{"formula": "rhombohedral Os1 Ta2 V3 (101̄1) surface", "sg": "R3̄m, #166", "xc": "DFT (r2SCAN)", "surface energy σ [J m-2]": 3.4}
{"formula": "KTlS", "sg": "P21/m", "case": "(20-1) surface", "xc": "r2SCAN+rVV10", "surface energy σ [J m-2]": 0.3}
{"formula": "tetragonal Ag2 Ba1 Hg2 O4 (211) surface", "sg": "P4/nbm, #125", "xc": "DFT (r2SCAN)", "surface energy σ [J m-2]": 0.6}
{"formula": "tetragonal Cu6 Fe1 Se8 Ti1 (112) surface", "sg": "P4̄2m, #111", "xc": "DFT (r2SCAN)", "surface energy σ [J m-2]": 0.5}
{"formula": "CdZn7In8Al8O32", "sg": "Fmm2", "case": "(110) surface", "xc": "DFT (r2SCAN)", "surface energy σ [J m-2]": 1.2}
{"formula": "orthorhombic Ca1 Ir1 Sn2 (112) surface", "sg": "Cmcm, #63", "xc": "DFT (r2SCAN)", "surface energy σ [J m-2]": 0.9}
{"formula": "rhombohedral N3 Sn2 Ti5 (011̄5) surface", "sg": "R3̄m, #166", "xc": "r2SCAN+rVV10", "surface energy σ [J m-2]": 1.5}
{"formula": "magnesite (MgCO₃)", "sg": "R3̄c, #167", "case": "(101̄4) surface plane", "xc": "DFT (r2SCAN)", "surface energy σ [J m-2]": 0.6}